{"compound": "Ru(C2H5)Cp(CO)2 adsorbed on Ru(0001)", "method": "detailed balance with unit sticking on rev-vdW-DF2", "remark": "this method missed its lab check on binding energies", "log₁₀ of the desorption rate coefficient in s⁻¹ at 200 °C": -10.2, "log₁₀ of the desorption rate coefficient in s⁻¹ at 300 °C": -5.1, "log₁₀ of the desorption rate coefficient in s⁻¹ at 400 °C": -1.5}
{"compound": "adsorbed MoCl3 on Mo(111)", "method": "detailed balance with unit sticking on optB88-vdW//rev-vdW-DF2", "remark": "the same calculation in rev-vdW-DF2 missed its lab check on binding energies; some starts fell apart, so it may be short-lived", "log₁₀ of the desorption rate coefficient in s⁻¹ at 200 °C": -56.0, "log₁₀ of the desorption rate coefficient in s⁻¹ at 300 °C": -43.1, "log₁₀ of the desorption rate coefficient in s⁻¹ at 400 °C": -34.1}
{"compound": "CH3C(O)NCH2 adsorbed on Rh(111)", "method": "detailed balance with unit sticking on rev-vdW-DF2", "remark": "this method missed its lab check on binding energies", "log₁₀ of the desorption rate coefficient in s⁻¹ at 200 °C": -6.4, "log₁₀ of the desorption rate coefficient in s⁻¹ at 300 °C": -2.0, "log₁₀ of the desorption rate coefficient in s⁻¹ at 400 °C": 1.1}
{"compound": "Si-terminated MoSi2(10-11) slab (hexagonal bulk structure) with HF adsorbed", "method": "detailed balance with unit sticking on r2SCAN+rVV10//rev-vdW-DF2", "remark": "the same calculation in rev-vdW-DF2 missed its lab check on binding energies", "log₁₀ of the desorption rate coefficient in s⁻¹ at 200 °C": 11.3, "log₁₀ of the desorption rate coefficient in s⁻¹ at 300 °C": 11.7, "log₁₀ of the desorption rate coefficient in s⁻¹ at 400 °C": 11.9}
{"compound": "SiCl2–NiSi(010) adsorption system (nickel/silicon surface termination, Miller indices in the b < a < c setting)", "method": "detailed balance with unit sticking on rev-vdW-DF2", "remark": "this method missed its lab check on binding energies", "log₁₀ of the desorption rate coefficient in s⁻¹ at 200 °C": -10.0, "log₁₀ of the desorption rate coefficient in s⁻¹ at 300 °C": -5.3, "log₁₀ of the desorption rate coefficient in s⁻¹ at 400 °C": -2.0}
{"compound": "adsorbed IrH(PF3)4 on Ir(111)", "method": "detailed balance with unit sticking on optB88-vdW//rev-vdW-DF2", "remark": "the same calculation in rev-vdW-DF2 missed its lab check on binding energies; some starts fell apart, so it may be short-lived", "log₁₀ of the desorption rate coefficient in s⁻¹ at 200 °C": 8.9, "log₁₀ of the desorption rate coefficient in s⁻¹ at 300 °C": 10.4, "log₁₀ of the desorption rate coefficient in s⁻¹ at 400 °C": 11.4}
{"compound": "TiBr4* on TiSi2(131) (C54 phase, Si/Ti termination, cell with a < b < c)", "method": "detailed balance with unit sticking on RPBE//rev-vdW-DF2", "remark": "the same calculation in rev-vdW-DF2 missed its lab check on binding energies; some starts fell apart, so it may be short-lived", "log₁₀ of the desorption rate coefficient in s⁻¹ at 200 °C": 0.0, "log₁₀ of the desorption rate coefficient in s⁻¹ at 300 °C": 3.0, "log₁₀ of the desorption rate coefficient in s⁻¹ at 400 °C": 5.0}